Simulation summary

At the r2SCAN+rVV10 level, cubic platinum(IV) selenide (No. 205) shows a DOS near E_F (about ±0.4 eV) of 0.588 states/eV per atom.

At the GGA-PBEsol level, monoclinic InCrO2 (No. 12) (-1.5% biaxial strain in the (010) plane) shows a DOS near E_F (about ±0.4 eV) of 0.201 states/eV per atom, a largest local magnetic moment (spin contribution) of 2.650 μ_B, an elastic strain energy of 5.947 meV atom⁻¹ and an average of the two in-plane principal stresses (tension taken as positive) of -5.143 GPa.

At the revTPSS level, monoclinic Nb2V2Pt (No. 8) shows a DOS near E_F (about ±0.4 eV) of 1.153 states/eV per atom.

In the lab, unstrained USb2 (ZrSiS type, P4/nmm) shows an ordered moment of 1.9 μB (for U). According to GGA-PBEsol, tetragonal uranium diantimonide (No. 129) (+0.5% uniaxial strain along [110]) has a DOS near E_F (about ±0.4 eV) of 2.171 states/eV per atom, a largest local magnetic moment (spin contribution) of 1.773 μ_B, an elastic strain energy of 0.350 meV atom⁻¹ and a stress along the uniaxial loading direction (positive for tension) of 0.834 GPa.

According to r²SCAN, orthorhombic Ag3TeSe4 (No. 65) (+1% uniaxial strain along [001], other dimensions held) (remark: doubtful) has a DOS near E_F (about ±0.4 eV) of 0.449 states/eV per atom.

At the vdW-DF-cx level, trigonal IrGe4 (No. 152) (+2% uniaxial strain along [11-20]) shows a DOS near E_F (about ±0.4 eV) of 0.232 states/eV per atom.

According to HISS, orthorhombic TaZr2Ru4Ge2Si2 (No. 71) has a DOS near E_F (about ±0.4 eV) of 0.287 states/eV per atom.

At the MGGAC level, FeCu2 (P21/m) (+4.5% shear strain between [100] and [010]) (remark: not the ground state) shows a DOS near E_F (about ±0.4 eV) of 0.656 states/eV per atom and a largest local magnetic moment (spin contribution) of 2.968 μ_B.